[PET-OMAD-S (machine-learned potential)] Cu₂CdSiSTe₂Se (space group Cm, No. 8), +3.6% [100]/[010] shear strain: lowest Γ-point phonon frequency excluding acoustic modes (imaginary reported as negative) = 40.48 cm^-1
[rev-vdW-DF2] Al2S2IBr (space group Cm): lowest Γ-point phonon frequency excluding acoustic modes (imaginary reported as negative) = 37.18 cm^-1
[PET-OMAD-S (machine-learned potential)] ordered InAs₀.₄Sb₀.₆ (space group R3m, No. 160): lowest Γ-point phonon frequency excluding acoustic modes (imaginary reported as negative) = 27.00 cm^-1
[hybrid DFT (HSE06)] Mn2IrGe (space group P4/mmm): lowest Γ-point phonon frequency excluding acoustic modes (imaginary reported as negative) = 125.1 cm^-1
[HSE12] LaYCo intermetallic (space group Immm, No. 71): lowest Γ-point phonon frequency excluding acoustic modes (imaginary reported as negative) = 46.80 cm^-1
[MACE-MPA-0 (machine-learned potential)] ordered MgIn₁.₅Ga₀.₅O₄ (space group R3̄m, No. 166): lowest Γ-point phonon frequency excluding acoustic modes (imaginary reported as negative) = 78.14 cm^-1
[DFT (PBEsol)] titanium tantalum germanide (Ti₃TaGe₂) (space group P3̄m1, No. 164): lowest Γ-point phonon frequency excluding acoustic modes (imaginary reported as negative) = 124.2 cm^-1, phonon-limited in-plane resistivity ρab at 300 K = 69.35 μΩ·cm, e-ph resistivity at 300 K (I ∥ c) = 28.27 μΩ·cm, λep = 0.395, electron MFP at 300 K = 3.856 nm
[hybrid DFT (HSE06)] A15 V₃Au, (110) in-plane biaxial strain of +0.8%: lowest Γ-point phonon frequency excluding acoustic modes (imaginary reported as negative) = 102.8 cm^-1